{"formula": "NbMo3", "sg": "P4/mmm", "xc": "PET-OMAD-S (machine-learned potential)", "E_f [eV/atom]": -0.1}
{"formula": "Mo2W2S4Se3Te", "sg": "Pm", "case": "SL with (m, n) = (2, 2)", "xc": "PET-OMAD-S+D3(BJ) (machine-learned potential)", "E_f [eV/atom]": -0.8}
{"formula": "Hf3Zr3O2", "sg": "P321", "case": "SL with (m, n) = (1, 1)", "xc": "PBE", "remark": "doubtful: it includes the strain energy of another functional's geometry", "E_f [eV/atom]": -1.4}
{"formula": "ScInN2", "sg": "P3m1", "case": "SL with (m, n) = (1, 1)", "xc": "PBEsol", "E_f [eV/atom]": -0.9}
{"formula": "ZrWN2", "sg": "P-6m2", "case": "SL with (m, n) = (2, 2)", "xc": "SevenNet-l3i5 (machine-learned potential)", "E_f [eV/atom]": -0.7}
{"formula": "TiSiGe2", "sg": "P-4m2", "case": "3 + 3 superlattice", "xc": "PBE", "E_f [eV/atom]": 0.3}
{"formula": "D019 trititanium aluminide", "xc": "PBEsol", "E_f [eV/atom]": -0.3, "lab value": "formation enthalpy -100.4 kJ/mol (300 K)"}
{"formula": "LiCuTa2O6", "sg": "R32", "case": "SL with (m, n) = (1, 1)", "xc": "r²SCAN", "E_f [eV/atom]": -2.6}
{"formula": "Ni2Pt2GeSi3", "sg": "Pm", "case": "SL with (m, n) = (2, 2)", "xc": "r²SCAN", "remark": "doubtful: it includes the strain energy of another functional's geometry", "E_f [eV/atom]": -0.5}
{"formula": "Cs2WBr3Cl3", "sg": "R3m", "case": "1 + 1 superlattice", "xc": "PBEsol", "E_f [eV/atom]": -1.3}
{"formula": "Co2Ni2SiGe3", "sg": "Pm", "case": "SL with (m, n) = (1, 1)", "xc": "PET-OMat-S (machine-learned potential)", "E_f [eV/atom]": -0.3}
{"formula": "Y4AlInN6", "sg": "Pmmn", "case": "2 + 2 superlattice", "xc": "LDA", "remark": "doubtful: it includes the strain energy of another functional's geometry", "E_f [eV/atom]": -1.6}
{"formula": "YNiCo", "sg": "Imma", "xc": "PBE", "remark": "doubtful: it includes the strain energy of another functional's geometry", "E_f [eV/atom]": -0.3}
{"formula": "Al2AsSb", "sg": "R3m", "xc": "AM05", "remark": "doubtful: it includes the strain energy of another functional's geometry", "E_f [eV/atom]": -0.2}
{"formula": "MnFeNi", "sg": "I4mm", "xc": "PBEsol", "remark": "doubtful", "E_f [eV/atom]": 0.0}
{"formula": "Hf5Ti5Nb2", "sg": "Pm", "case": "1 + 1 superlattice", "xc": "PBE", "E_f [eV/atom]": 0.1}
{"formula": "Be2YNbSiGe", "sg": "P-3m1", "case": "SL with (m, n) = (2, 2)", "xc": "PET-OMAD-S (machine-learned potential)", "E_f [eV/atom]": -0.6}
{"formula": "Zr2CoP", "sg": "P21/m", "xc": "PBE", "E_f [eV/atom]": -1.0}
{"formula": "Ta3Ti3BSi2", "sg": "P-62m", "case": "SL with (m, n) = (1, 1)", "xc": "PET-OMAD-S (machine-learned potential)", "E_f [eV/atom]": -0.6}
{"formula": "SnGeSeTe", "sg": "P4mm", "xc": "PBEsol", "E_f [eV/atom]": -0.2}
{"formula": "LiLaCdAs2", "sg": "Pmmm", "xc": "PBEsol", "E_f [eV/atom]": -0.8}
{"formula": "MgCdGe2As4", "sg": "I-4", "case": "SL with (m, n) = (1, 1)", "xc": "PBE+D3(BJ)", "E_f [eV/atom]": -0.1}
{"formula": "BiInSeTe2", "case": "ultrathin sheet", "xc": "PET-OMAD-S+D3(BJ) (machine-learned potential)", "E_f [eV/atom]": -0.2}
{"formula": "HfNbN2", "sg": "P-6m2", "xc": "PBE", "E_f [eV/atom]": -1.4}
{"formula": "Cd4TeSSe2", "sg": "P3m1", "case": "SL with (m, n) = (3, 3)", "xc": "PBEsol", "E_f [eV/atom]": -0.5}
{"formula": "HfTiSi2C4", "sg": "P3m1", "case": "1 + 1 superlattice", "xc": "MACE-MPA-0+D3(BJ) (machine-learned potential)", "E_f [eV/atom]": 0.0}
{"formula": "Pt2NiPdGe4", "sg": "Pm", "case": "1 + 1 superlattice", "xc": "optB88-vdW", "E_f [eV/atom]": -0.3}
{"formula": "Mg3SbAs", "sg": "P2/m", "case": "SL with (m, n) = (1, 1)", "xc": "PET-MAD-S 1.6 (machine-learned potential)", "E_f [eV/atom]": -0.6}
{"formula": "CuI", "case": "sheet", "xc": "PBE+D3(BJ)", "E_f [eV/atom]": -0.2}
{"formula": "Cs2SnGeBr6", "sg": "P4/mmm", "case": "SL with (m, n) = (2, 2)", "xc": "PET-MAD-S 1.6 (machine-learned potential)", "E_f [eV/atom]": -1.4}
{"formula": "SnPbGe2P2As2", "sg": "Cm", "case": "SL with (m, n) = (2, 2)", "xc": "PET-OMat-S (machine-learned potential)", "E_f [eV/atom]": 0.1}
{"formula": "BiSbSe2Te", "case": "ultrathin sheet", "xc": "r²SCAN+D3(BJ)", "remark": "doubtful: it includes the strain energy of another functional's geometry", "E_f [eV/atom]": -0.2}